DFT results

(100) tetragonal AsLaPdRhSb surface [P4/nmm], 8.9 Å thick film by r2SCAN+SOC → density of states within about 0.2 eV of the Fermi energy 0.558 states/eV per atom
(100) tetragonal GePt2SrZn surface [I-4m2], 6.5 Å thick film by GGA-PBEsol (remark: doubtful) → density of states within about 0.2 eV of the Fermi energy 0.439 states/eV per atom
tetragonal Ge2Ta2Ti [P4/mbm] by HSEsol → density of states within about 0.2 eV of the Fermi energy 0.229 states/eV per atom
CaMg3Zn [P21/m] by GGA-PBEsol → density of states within about 0.2 eV of the Fermi energy 0.515 states/eV per atom
monoclinic Co3Ni4Pt2 [C2/m] by r²SCAN → density of states within about 0.2 eV of the Fermi energy 0.950 states/eV per atom, spin polarization near the Fermi level -71.50 %, largest atomic spin magnetic moment 1.976 μ_B
In6HgTe4 [P-1], (110) surface, 12.1 Å film by MS-PBEl → density of states within about 0.2 eV of the Fermi energy 0.260 states/eV per atom
Ti4AlSb [C2/m] by HSE → density of states within about 0.2 eV of the Fermi energy 0.659 states/eV per atom
LaPt, (110) slab, thickness ≈ 13 Å by r²SCAN → density of states within about 0.2 eV of the Fermi energy 0.543 states/eV per atom
tetragonal LaMgPd2Zn [I-4m2] by r²SCAN → density of states within about 0.2 eV of the Fermi energy 0.467 states/eV per atom
(10-10) hexagonal Mn3Sn surface [P6_3/mmc], 9.3 Å thick film by r²SCAN → density of states within about 0.2 eV of the Fermi energy 0.717 states/eV per atom, spin polarization near the Fermi level -43.55 %, largest atomic spin magnetic moment 4.235 μ_B
tetragonal As2BaIrMn [I-4m2] by optB86b-vdW+SOC (remark: not the ground state) → density of states within about 0.2 eV of the Fermi energy 0.600 states/eV per atom, largest atomic spin magnetic moment 2.737 μ_B, max. abs. orbital moment on a single atom 0.078 μ_B
Rh3Ni4, (001) film, about 12 Å thick ({100} on the underlying cubic axes) by LDA → density of states within about 0.2 eV of the Fermi energy 2.135 states/eV per atom, spin polarization near the Fermi level -15.20 %, largest atomic spin magnetic moment 0.509 μ_B